First-principles data

When interstitial H in a stack of orthorhombic Hf0.5Zr0.5O2 between TiN(111) electrodes with 5.6 more O per nm² (located in the electrode at a distance of 2.6 Å from interface #1, areal concentration 6.3×10¹³ cm⁻²) is calculated with HSE (remark: one site in one model; run without spin; only its sign was checked against measurements), the shift of the electron barrier (positive if the effective work function rises) is 0.04 eV. We ran GGA-PBEsol on substitutional Al at the Ti site in an amorphous HfO₂ stack between TiN(001) electrodes (interface 1, electrode-side interfacial plane, coordination 5 N + 1 O, 8.6×10^13 cm^-2) (remark: one site in one model; only its sign was checked against measurements) and found that its shift of the electron barrier (positive if the effective work function rises) is -0.03 eV. We ran GGA-PBEsol on B interstitial in a monoclinic ZrO₂(010) stack sandwiched between TiN(001) electrodes, with 5.5 more O atoms per nm² (1.2 Å from the outermost electrode layer at interface 1, areal density 9.2×10¹³ cm⁻²) (remark: one site in one model; includes a wider rearrangement of the stack; only its sign was checked against measurements) and found that its shift of the electron barrier (positive if the effective work function rises) is -0.12 eV.